Computed values

formula; space group; case; theory; ΔE vs. competing-phase mixture (BEEF-vdW) [meV/atom]
CsKMg2F6; Fm-3m; compare: mixture; BEEF-vdW against the same mixture; 49
tetragonal Mg3Pt3Ge2Sb; I-4m2, no. 119; compare: mixture; BEEF-vdW against the same mixture; 34
Li3OCl; Pm-3m; compare: mixture; BEEF-vdW against the same mixture; 20
monoclinic LuCBr; C2/m, no. 12; compare: mixture; BEEF-vdW against the same mixture; 62
TiMoB4; Immm; compare: mixture; BEEF-vdW against the same mixture; 30
tetragonal LiCoSi4; I4/mcm, no. 140; compare: mixture; BEEF-vdW against the same mixture; 94
cubic ScPt2Sn; Fm-3m, no. 225; compare: mixture; BEEF-vdW against the same mixture; 24
tetragonal K3Li2Au; P4/nmm, no. 129; compare: mixture; BEEF-vdW against the same mixture; 67
tetragonal LaNi2Bi2; P4/nmm, no. 129; compare: mixture; BEEF-vdW against the same mixture; 36
hexagonal SrBeSi; P-6m2, no. 187; compare: mixture; BEEF-vdW against the same mixture; 54
rhombohedral Ta5AlC4; R-3m, no. 166; compare: mixture; BEEF-vdW against the same mixture; 54
tetragonal LiGa2Al2; I4/mmm, no. 139; compare: mixture; BEEF-vdW against the same mixture; 30